DFT results

With DFT-HSE06, we obtain for polar orthorhombic (Pca21) Hf0.5Zr0.5O2 with Ni on 9.38% of the cation sites and compensating vacancies on 4.69% of the O sites (stress-free, one quasi-random Zr15Hf14Ni3O61 cell, single domain, axis 1 the long one and 3 along the polarization as counted from fluorite) (remark: not checked against measurements) an e33 of -0.66 C/m2, an e31 of -0.48 C/m2, an e32 of -0.70 C/m2, an e15 of 0.03 C/m2 and an e24 of 0.93 C/m2. Calculations on w-GaN with 41.7% Sc on the cation sublattice, ordered as complete columns parallel to c (Ga28Sc20N48 supercell, zero stress, monodomain) with DFT-HSE06 (remark: not checked against measurements) yield an e33 of 1.86 C/m2, an e31 of -0.52 C/m2, an e15 of -0.23 C/m2 and a thin-film piezoelectric stress constant e31,f (clamped) of -1.56 C/m2. With DFT-r2SCAN, we obtain for wurtzite Al0.75Sc0.25N with Si on 6.25% of the cation sites and compensating vacancies on 2.08% of the cation sites ((0001) film at +3% biaxial strain, one quasi-random Al32Sc12Si3N48 cell, single domain) (remark: not checked against measurements; functionals disagree widely) an e33 of 3.11 C/m2. With DFT-HSE06, we obtain for Cr-substituted wurtzite AlN (8.33% cation-site substitution) (zero stress, single Al44Cr4N48 SQS, monodomain state) (remark: not checked against measurements) an e33 of 1.81 C/m2, an e31 of -0.61 C/m2, an e15 of -0.22 C/m2 and a thin-film piezoelectric stress constant e31,f (clamped) of -1.28 C/m2.